Calculated properties

MnPTe3 (space group C2/m) by RPBE -> near-Fermi-level density of states (DOS, window half-width ≈ 0.2 eV) 0.630 states/eV per atom, spin polarization around the Fermi energy 12.26 %, maximum site-projected spin moment 3.539 μB